Computed values

Calculations on Na5 Ni1 O2 S1 in P4/mmm, no. 123 with PBEsol yield a net magnetic moment μ of 0.11 μB per atom. With PBE, we obtain for LaMnZn2 in P4/mmm (-2.25% biaxial strain in the (001) plane) a net magnetic moment μ of 0.82 μB per atom. Calculations on Fe6 Si1 Zn1 in P2/m, no. 10 with PBE yield a net magnetic moment μ of 1.66 μB per atom. Calculations on Fe2 Rb1 S3 in Cmcm, no. 63 with PBEsol yield a net magnetic moment μ of 0.14 μB per atom.